Calculated properties

Compound  Symmetry  Case  Method  Calculated bandgap energy [eV]
CoGaLa2O6  R-3  on the lattice of La2InGaO6  PBEsol+DMFT  3.31